Computed values

crystal, system, functional, remark, result
an O vacancy with added N near the interface of amorphous HfO2 on amorphous InGa3Zn2O8, 2.0 Å into the amorphous HfO2 from interface 1, TASK, one site in one model; a metastable level in HSE06; includes a wider rearrangement of the stack; the same calculation in HSE06 missed its lab check, "trap energy ET − EV for the +4/+3 transition, with respect to the a-InGa3Zn2O8 valence band 2.35 eV; trap energy ET − EV for the +3/+2 transition, with respect to the a-InGa3Zn2O8 valence band 2.34 eV; trap energy ET − EV for the +2/+1 transition, with respect to the a-InGa3Zn2O8 valence band 1.42 eV; trap energy ET − EV for the +1/0 transition, with respect to the a-InGa3Zn2O8 valence band 1.94 eV"
V_O with 2 added H near the a-Al2O3/a-InGa3Zn2O8 interface, 0.7 Å into the a-Al2O3 from interface 1, TASK, one site in one model; a metastable level in HSE06; includes a wider rearrangement of the stack; the same calculation in HSE06 missed its lab check, "trap energy ET − EV for the +1/0 transition, with respect to the a-InGa3Zn2O8 valence band 0.32 eV"